| crystal | system | functional | remark | result |
|---|---|---|---|---|
| the gas-phase insertion MoO2F2 + SiF2 → MoO2(SiF3)F | - | ωB97M-V//ωB97X-D3(BJ) | this method missed its lab check on transition metals' reaction enthalpies; a species has a lower, rearranged form | ΔHr(T = 298 K) -145.9 kJ/mol; molar Gibbs energy change on reaction at 100 °C and a pressure of 1 bar -87.1 kJ/mol; molar Gibbs energy change on reaction at 200 °C and a pressure of 1 bar -70.5 kJ/mol; molar Gibbs energy change on reaction at 300 °C and a pressure of 1 bar -53.9 kJ/mol; molar Gibbs energy change on reaction at 400 °C and a pressure of 1 bar -37.4 kJ/mol |
| indium gallium oxide (amorphous, 3 In per 1 Ga) | Ga atom (with a share of the trapped electrons; neighbours O at 1.87, 1.87 and 1.90 Å; nearest metal Ga at 2.58 Å; 1.6 Å from the defect) at an O vacancy (charge 0; the missing O was bonded to 1 In and 2 Ga; nearest metals Ga at 1.6 Å, Ga at 1.9 Å, In at 2.0 Å, Ga at 3.2 Å and In at 3.2 Å) | HSE06 on r2SCAN geometries | such values missed their lab check; a learned potential made the glass | gallium-71 quadrupolar coupling C_Q -13.5 MHz; electric field gradient asymmetry parameter 0.68 |
| interstitial H near the interface of amorphous HfO2 on amorphous In3GaZn2O8 | 5.6 Å into the amorphous HfO2 from interface 2, bonded to 1 Hf + 1 O at charge +1, bonded to 2 Hf at charge -1, Fermi level at the VBM of amorphous In3GaZn2O8, against H2 molecules | DFT (r2SCAN) | one site in one model; not checked against measurements | E_f (q = +1) -2.03 eV; E_f (q = -1) 3.00 eV |
| low-density amorphous structure of InGaZnO4 at 4.75 grams per cubic centimetre | O atom (bonded to 3 Ga; 3.96 Å from the defect) at interstitial H (charge -1; as H on metal; nearest metals Ga at 1.5 Å, Ga at 3.2 Å and In at 4.0 Å) | LAK on r2SCAN geometries | such values missed their lab check; a learned potential made the glass; usually not the lowest form at this charge | nuclear quadrupole coupling constant C_Q of ¹⁷O 4.87 MHz |